Compound, Symmetry, Theory, Result
Ce₃In₃NiPt₂, P6̄2m, r²SCAN, d_NN(Ni–In) 2.70 angstrom; d_NN(Pt–In) 2.99 angstrom; d_NN(Ce–Pt) 3.04 angstrom
Sr5Zn2In, I4/mcm, r²SCAN, smallest zinc–zinc separation d_min 2.44 angstrom; d_NN(Sr–Zn) 3.42 angstrom; d_NN(Sr–In) 3.54 angstrom
O₂SSc₂, Fddd, r²SCAN, d_NN(Sc–O) 2.07 angstrom; d_NN(Sc–S) 2.66 angstrom
Hg₂Se₂U, C2/m, r²SCAN+rVV10, smallest mercury–mercury separation d_min 2.88 angstrom; d_NN(U–Se) 2.89 angstrom
MAB phase AlB₂Mn₂, Cmmm, r²SCAN, smallest boron–boron separation d_min 1.75 angstrom; d_NN(Mn–B) 2.20 angstrom; d_NN(Al–B) 2.30 angstrom
BiCaFO₂, P2₁/m, r²SCAN, d_NN(Bi–O) 2.05 angstrom; d_NN(Ca–F) 2.29 angstrom
NiPtTe2, P3m1, r²SCAN+rVV10, d_NN(Ni–Te) 2.47 angstrom; d_NN(Pt–Te) 2.61 angstrom
Co₃Ni₂Ta₂, C2/m, r²SCAN, smallest cobalt–cobalt separation d_min 2.51 angstrom; d_NN(Ta–Co) 2.52 angstrom; smallest nickel–nickel separation d_min 2.56 angstrom